Computed values

HSE06 hybrid DFT run on β-SiC, C_Si–N_C pair, 3C polytype, charge 0, spin 1/2, about C3v symmetry, nucleus: N with 3 Si at 1.77 Å, part of the defect, 2.72 Å from the atom with the most spin finished: principal component of A(¹⁴N) with the smallest absolute value = 14.9 MHz, nitrogen-14 hyperfine interaction tensor eigenvalue with the middle absolute value = 14.9 MHz, A(¹⁴N) principal value (largest in magnitude) = 16.6 MHz, core-polarization contribution to the ¹⁴N isotropic hyperfine coupling constant = -0.12 MHz
r²SCAN with a full core hole run on a-InGaZnO4 at a low density of 5.53 g/cm³, O atom (of a hydroxyl; neighbours Zn at 1.96 Å (which has 5 O), Zn at 2.11 Å (5 O), In at 2.26 Å (5 O); H at 0.974 Å; 0.97 Å from the defect) at interstitial H (charge +1; as a hydroxyl; nearest metals Zn at 2.3 Å, Zn at 2.4 Å, In at 2.5 Å, Ga at 2.7 Å and Ga at 3.4 Å), 1 eV smearing, energy calibration from the experimental ZnO peak position (remark: not checked against measurements; a learned potential made the glass) finished: O K-edge XAS peak cross-section (1st of 2 peaks) = 1.83 Mb, X-ray absorption cross-section σ at the 2nd of 2 O K-edge peaks = 0.89 Mb
RPBE on r²SCAN geometries run on self-supported h-BN sheet one atomic layer thick, one impact of a neutral 35 eV Ar atom, incident along the normal, on a line that passes 0.71 Å from B at the top and 0.73 Å from N at the top, slab at 0 K, at the moment of the greatest force on the projectile (remark: not checked against measurements; one trajectory, not a mean) finished: potential energy relative to the slab at rest and the projectile at infinity = 16.41 eV
r2SCAN meta-GGA run on amorphous phase of In-Ga-Zn-O with 1:3:6 cation stoichiometry, Ga atom (bonded to 4 O; 3.36 Å from the defect) at interstitial H (charge -1; as a hydroxyl; nearest metals Zn at 2.3 Å, Zn at 2.3 Å, Zn at 2.6 Å, Zn at 2.7 Å and In at 2.8 Å) (remark: such values missed their lab check; a learned potential made the glass; metals trap two of the electrons, and in HSE06 such forms are almost never as stable as charge +1) finished: NQCC C_Q for Ga-71 = -18.9 MHz, EFG asymmetry parameter η = 0.84
harmonic transition-state theory on r²SCAN+rVV10//rev-vdW-DF2 run on elementary step Al(CH3)2Cl2* + NiCl* → Al(CH3)Cl2* + Ni(CH3)Cl* on Al-terminated NiAl(100) (remark: the same calculation in rev-vdW-DF2 missed its lab check on barriers; the saddle is only one stage's, and another may be higher; DFT didn't follow the whole path) finished: 200 °C forward rate constant per site at unit coverages, log10(k/s⁻¹) = 9.4, 300 °C forward rate constant per site at unit coverages, log10(k/s⁻¹) = 9.9, 400 °C forward rate constant per site at unit coverages, log10(k/s⁻¹) = 10.2, log₁₀(k_−1/s⁻¹), reverse step, per site with θ = 1 for each reacting adsorbate, T = 300 °C = 2.3
ωB97M-V/SMD//B3LYP-D4 run on scission of the Si-N bond of SiF3-N(SiH3)2 (a Si3N4 model cluster) by HF2⁻ in aqueous solution, no additional explicit waters, 1 M etchant, associative pathway (remark: this method missed its lab check; no saddle was found, so a constrained structure stands in for it; with so few waters the separated reactants lie too high, so the etchant seems too reactive) finished: electronic energy change from the separated reactants to the first transition state (forming the Si-F bond) = -15.8 kJ mol⁻¹
r²SCAN on r²SCAN+rVV10 geometries run on unsupported 6-cation-layer ZrO2 (110) slab cleaved from the tetragonal P42/nmc phase, 3 adsorbed H2O per face per 26 Å² surface unit cell, indices based on a 3.6 × 3.6 × 5.2 Å unit cell (remark: the same calculation in r2SCAN+rVV10 missed its lab check; the bare film is only metastable) finished: adsorption energy per H2O relative to the bare film (negative if favorable) = -1.348 eV
PBEsol on HSE06 geometries run on bixbyite In2O3 [Ia-3], Ga on In's site next to interstitial F, charge 0, spin 1/2, on the In site with 6 O at a mean 2.18 Å, about C1 symmetry finished: N↑ − N↓ summed over all F atoms = 0.07 electrons, N↑ − N↓ summed over all Ga atoms = -0.01 electrons, N↑ − N↓ summed over all In atoms = -0.01 electrons, N↑ − N↓ summed over all O atoms = 0.94 electrons
ωB97M-V//ωB97X-D3(BJ) run on gas-phase dissociative ionization e⁻ + SnMe2(NMe2) → SnMe2 + NMe2⁺ (rearranged) + 2 e⁻ (remark: not checked against measurements) finished: reaction threshold energy from thermochemistry at 0 K = 7.30 eV
optB88-vdW//rev-vdW-DF2 run on the reaction SiH2I2* → SiH2I* + I* on Co/Si-terminated CoSi(100) precovered with 3.2 Me-amd per nm², 1.56 nm² cell, Me-amd: N,N'-dimethylacetamidinate (remark: the same calculation in rev-vdW-DF2 missed its lab check on clean surfaces' barriers; it may split as it lands; the layer has a lower arrangement that the search missed; the saddle has no imaginary mode on a rigid slab; the saddle is mainly another motion than the bond's breaking) finished: activation energy (Ea) relative to the adsorbed reactant state = 0.50 eV
RPBE//rev-vdW-DF2 run on HI adsorbed on Al/Rh-terminated RhAl(110) precovered with 4.9 I per nm², 1.01 nm² cell (remark: the same calculation in rev-vdW-DF2 missed its lab check on clean surfaces; an adsorbed state may be short-lived) finished: adsorption energy ΔE_ads (exothermic negative) = 0.19 eV
LAK on r²SCAN geometries run on amorphous ternary oxide containing indium and zinc in a mole ratio of 2 to 1, O atom (bonded to 3 In and 1 Zn; 3.07 Å from the defect) at interstitial H (charge -1; as a hydroxyl; nearest metals Zn at 2.4 Å, In at 2.8 Å, In at 2.9 Å, In at 3.0 Å and In at 3.1 Å) (remark: such values missed their lab check; a learned potential made the glass; metals trap two of the electrons, and in HSE06 such forms are almost never as stable as charge +1) finished: ¹⁷O NMR quadrupolar coupling parameter C_Q = 1.93 MHz
PBEsol on r²SCAN+rVV10 geometries run on perovskite compound GdScO3, coherent (110) layer, biaxial misfit strain um = +2%, Pnma phase, pseudo-cubic axes ordered a ≤ b (remark: not checked against measurements) finished: average gadolinium Born charge along a = 4.05 e, ⟨Z*bb⟩ of Gd = 4.05 e, mean Born effective charge Z*cc of Gd = 3.48 e, average scandium Born charge along a = 4.09 e, ⟨Z*bb⟩ of Sc = 4.09 e, mean Born effective charge Z*cc of Sc = 3.93 e
CCSD(T)//ωB97X-D3(BJ) run on gas-phase ion-pair formation e⁻ + MoCpBr2 → MoCpBr⁺ + Br⁻ + e⁻ (remark: not checked against measurements) finished: reaction threshold energy from thermochemistry at 0 K = 6.63 eV
rev-vdW-DF2 run on Ru(0001), with a quarter layer of O in hcp hollows (2×2), band of the antisymmetric In-C stretch of CH3 bonded to In (one mode per cell) at the reacting site after the step InMe3 → InMe2* + Me*, 1.0 nm² cell (remark: the product may have lower forms) finished: mean bond length ⟨r⟩ of the stretching bonds = 2.140 angstrom
HSE06 hybrid DFT run on ordered Ga0.5Al0.5Sb [P-4m2], Rh_Ga center, alloy with an ordered atomic arrangement (remark: a lower state may be missing) finished: highest stable charge state = 1 e
r²SCAN+rVV10 run on monolayer MoS2, with one top S in 16 missing, reaction TiCl4 → TiCl3* + Cl* (dissociative adsorption), lateral cell area of 1.40 nm² (remark: this method missed its lab check on barriers; a spin crossing wasn't calculated; the saddle may be that of another motion) finished: energy barrier measured from the adsorbed state = 0.85 eV, transition-state energy relative to the separated reactants = 0.37 eV, energetic span of the reaction path (largest rise from any state to a later one) = 0.85 eV
PBEsol on HSE06 geometries run on θ-Al2O3, Hf_Al–N_O pair, charge -1, spin 1/2, on the Al site with 6 O at a mean 1.93 Å and the O site with 4 Al at a mean 1.93 Å, about Cs symmetry, nucleus: Al with 4 O at 1.75 to 1.80 Å, 2.98 Å from the atom with the most spin, mean of 2 alike (remark: the isotropic part lacks core polarization) finished: isotropic hyperfine parameter a for ²⁷Al = 50.6 MHz, b(²⁷Al) = (A∥ − A_iso)/2 = 7.35 MHz
RPBE//r²SCAN+rVV10 run on bare Cu2O(111), reaction Cu* + ZrCl4(g) → [1 Zr in Cu's place, with 3 Cl adsorbed]* + CuCl(g) at a top Cu atom (originally bonded to 1 O), 1.24 nm² cell (remark: not checked against measurements; a state may be metastable) finished: reaction energy of the conversion = -0.27 eV
PBEsol ΔSCF on r²SCAN geometries run on monoclinic HfO2 [P21/c], Al_Hf–In_Hf pair, charge -2, atom: O with 1 Al at 1.86 Å, 1 Hf at 2.08 Å and 1 In at 2.16 Å, 1.9 Å from the defect (remark: such values missed their lab check) finished: O 1s binding energy shift with respect to the corresponding site in the pristine bulk = -0.88 eV, O 1s core-level shift with respect to the site-averaged pristine bulk value = -1.11 eV
rev-vdW-DF2 run on α-cristobalite SiO2(101) surface with 4.9 single silanol groups per nm², band of the C-C stretch of CH bonded to two C and Zr (the lower in wavenumber of 2 such; one mode per cell) at the reacting site after the step O-SiMe3* + ZrCp(NMe2)3 → O-Zr(C5H5)(NMe2)2* + SiMe3(NMe2) (earlier: SiMe3(NMe2) binds at O-H and loses NMe2 as HNMe2), A_cell = 1.6 nm² (remark: not checked against measurements; the product may have lower forms) finished: out-of-plane IR intensity per cell = 0.6 km/mol
r²SCAN+rVV10//rev-vdW-DF2 run on dissociation of adsorbed HCOOH into adsorbed COOH and H on CH2CHCH2-precovered Ir(211) (1.8 CH2CHCH2 per nm²), lateral cell area: 1.09 nm² (remark: the same calculation in rev-vdW-DF2 missed its lab check on clean surfaces' barriers; any barrier to entering the layer is left out) finished: ETS relative to the gas-phase reactant = -1.20 eV
r2SCAN meta-GGA run on amorphous phase of In-Ga-Zn-O with 2:3:1 cation stoichiometry, O atom (bonded to 2 In, 1 Ga and 1 Zn; 2.45 Å from the defect) at an O vacancy with one H 2.6 Å away (charge -1; as H on metal; the missing O was bonded to 3 In; the metals nearest to the vacant site are In at 1.5 Å, In at 2.0 Å, In at 2.3 Å, Ga at 3.1 Å and Zn at 3.2 Å) (remark: not checked against measurements; a learned potential made the glass; metals trap two of the electrons, and in HSE06 such forms are almost never as stable as charge +1; without the cell's charged background, about 0.2 eV higher per unit of positive charge; with the core hole its sign may differ) finished: O 1s binding energy shift without final-state effects, relative to the O average in the defect-free film = -0.15 eV, change in the atom's initial-state O 1s binding energy on introducing the defect = -0.14 eV
rev-vdW-DF2 run on supported Sb_2 cluster on bare GaAs(110), most stable structure located, not reacted with the substrate (remark: the same calculation in r2SCAN+rVV10 missed its lab check) finished: cluster binding energy per atom vs. separated adatoms on the surface (positive = bound) = 0.39 eV, energy to remove one atom from the cluster as an isolated adatom = 0.79 eV, mean adsorption energy per atom relative to free atoms (positive = exothermic) = 2.49 eV